compound; symmetry; functional; calculated band-gap energy [eV]
Ag2ClI; P3m1; GW (G0W0@PBE); 2.01